Simulation summary

YAlN2 (P3m1); revPBE; elastic tensor component C13: 99.77 GPa; elastic tensor component C33: 205.4 GPa; elastic tensor component C44: 35.69 GPa; ν_VRH: 0.345; polycrystalline longitudinal sound velocity: 6.773 km/s; isotropic aggregate VS: 3.292 km/s
BInPSb (R3m, rhombohedral); DFT-PBEsol; elastic tensor component C13: 36.46 GPa; elastic tensor component C33: 183.6 GPa; elastic tensor component C44: 36.84 GPa; ν_VRH: 0.249; Vickers hardness (empirical model): 6.983 GPa; polycrystalline longitudinal sound velocity: 5.082 km/s
PTa (P6̄m2, hexagonal); optB88-vdW; elastic tensor component C13: 147.9 GPa; elastic tensor component C33: 416.1 GPa; elastic tensor component C44: 191.7 GPa
SrCaS2 (P4/mmm); DFT-PBEsol; elastic tensor component C13: 20.38 GPa; elastic tensor component C33: 130.3 GPa; elastic tensor component C44: 29.16 GPa; ν_VRH: 0.230; polycrystalline longitudinal sound velocity: 5.749 km/s; isotropic aggregate VS: 3.406 km/s